DFT results

- Ga2SeS [No. 160], free-standing 2D crystal, 2 layers: HSE06@PBE theoretical band gap 2.57 eV